Relaxed structures from a DFT study of the reaction Ru(dmpd)2* → Ru(CH3C(CH)CHC(CH2)CH3)(dmpd)* + H* on Ru(10-15) precovered with 5.9 NH per nm²

They can include metastable forms and reference structures, such as a clean host or a free molecule. Learned potentials proposed many of the starting structures, and made any amorphous part.

A slab (H10N10Ru100), relaxed in rev-vdW-DF2 with the first 50 atoms held:
120
Lattice="14.2115 0 0 -6.4626 11.9131 0 0 0 25" pbc="T T F"
Ru 7.378 0.919 6
Ru 6.086 3.301 6
Ru 4.793 5.684 6
Ru 3.501 8.067 6
Ru 2.208 10.449 6
Ru 0.273 0.148 6.134
Ru -1.02 2.53 6.134
Ru -2.312 4.913 6.134
Ru -3.605 7.296 6.134
Ru -4.897 9.678 6.134
Ru 4.793 1.058 6.803
Ru 3.501 3.441 6.803
Ru 2.208 5.824 6.803
Ru 0.916 8.206 6.803
Ru -0.377 10.589 6.803
Ru 11.899 0.287 6.937
Ru 10.607 2.67 6.937
Ru 9.314 5.053 6.937
Ru 8.022 7.435 6.937
Ru 6.729 9.818 6.937
Ru 2.208 1.198 7.607
Ru 0.916 3.581 7.607
Ru -0.377 5.963 7.607
Ru -1.669 8.346 7.607
Ru -2.962 10.729 7.607
Ru 9.314 0.427 7.741
Ru 8.022 2.81 7.741
Ru 6.729 5.192 7.741
Ru 5.437 7.575 7.741
Ru 4.144 9.957 7.741
Ru -0.377 1.338 8.411
Ru -1.669 3.72 8.411
Ru -2.962 6.103 8.411
Ru -4.254 8.485 8.411
Ru -5.547 10.868 8.411
Ru 6.729 0.567 8.544
Ru 5.437 2.949 8.544
Ru 4.144 5.332 8.544
Ru 2.852 7.714 8.544
Ru 1.559 10.097 8.544
Ru 11.25 1.477 9.214
Ru 9.957 3.86 9.214
Ru 8.665 6.242 9.214
Ru 7.372 8.625 9.214
Ru 6.08 11.008 9.214
Ru 4.144 0.706 9.348
Ru 2.852 3.089 9.348
Ru 1.559 5.471 9.348
Ru 0.267 7.854 9.348
Ru -1.026 10.237 9.348
Ru 8.678 1.606 9.995
Ru 7.378 4.007 10.025
Ru 6.088 6.384 10.002
Ru 4.808 8.775 10.04
Ru 3.492 11.157 10.011
Ru 1.56 0.847 10.116
Ru 0.274 3.228 10.136
Ru -1.024 5.609 10.108
Ru -2.322 7.998 10.106
Ru -3.595 10.372 10.108
Ru 6.078 1.748 10.803
Ru 4.772 4.139 10.808
Ru 3.489 6.512 10.784
Ru 2.182 8.906 10.784
Ru 0.916 11.286 10.786
Ru 13.194 0.988 10.934
Ru 11.886 3.369 10.944
Ru 9.328 8.138 10.949
Ru 8.002 10.504 10.931
Ru 10.585 5.753 10.953
Ru 3.446 1.874 11.566
Ru 2.178 4.256 11.597
Ru 0.857 6.645 11.603
Ru -0.414 9.002 11.597
Ru -1.715 11.422 11.614
Ru 8.019 5.906 11.848
Ru 6.699 8.307 11.841
Ru 5.463 10.611 11.83
Ru 10.636 1.128 11.879
Ru 9.323 3.515 11.866
Ru -1.685 6.845 12.317
Ru -2.938 9.176 12.328
Ru -4.231 11.52 12.311
Ru 1.025 2.047 12.358
Ru -0.335 4.494 12.378
Ru 6.669 3.621 12.511
Ru 3.99 8.366 12.486
Ru 2.703 10.662 12.595
Ru 7.876 1.178 12.671
Ru 5.268 5.972 12.665
Ru 10.126 7.027 13.112
Ru 8.77 9.4 13.11
Ru 12.719 2.253 13.23
Ru 11.372 4.656 13.16
N 6.937 6.896 13.224
Ru 1.556 8.546 13.227
N 4.356 11.531 13.209
Ru 7.47 11.709 13.189
N 9.557 2.091 13.252
N 8.278 4.507 13.259
Ru 2.819 6.154 13.25
Ru 0.231 10.929 13.257
Ru 5.445 1.412 13.361
Ru 4.154 3.802 13.365
N 6.73 9.802 13.422
N 0.167 1.491 14.095
N -1.227 4.047 14.139
H 9.838 2.276 14.223
H 8.597 4.694 14.222
H 7.254 7.075 14.186
H 4.665 11.669 14.18
H 6.203 9.548 14.27
N 6.986 0.617 14.421
N 4.317 5.533 14.421
N 4.69 2.545 14.734
H 0.628 1.686 14.991
H -0.819 4.276 15.053
H 7.303 0.779 15.383
H 4.626 5.714 15.382
H 5.129 2.776 15.636
